First-principles data

LiHf2S4 in C2/m by r2SCAN -> density of states at the Fermi level with spin-orbit coupling 0.30 per eV per atom, cohesive energy including spin-orbit coupling 5.39 eV/atom